With HSE, we obtain for InGe2As (Pmm2, no. 25) a calculated Eg (direct) of 0.32 eV.